DFT results

With Boltzmann equation in PBEsol, we obtain for BaIn2Sb4 [Pnma] (temperature: 300) a mean lattice thermal conductivity at 300 K by the Boltzmann equation in PBEsol of 0.90 W/(m K), a lattice thermal conductivity in its worst direction at 300 K by the Boltzmann equation in PBEsol of 0.60 W/(m K), a ratio of the best direction's lattice thermal conductivity to the worst's at 300 K by the Boltzmann equation in PBEsol of 2.20, a mean width of the phonons, as a share of their frequency, at 300 K by the Boltzmann equation in PBEsol of 2.22 % and a share of the lattice thermal conductivity that is tunnelling between modes at 300 K by the Boltzmann equation in PBEsol of 13.86 %. Experiment gives BaIn2Sb4 (Pnma) a thermal conductivity of 1.7 W/(m K) (298 K, total, ingot sample, p-type).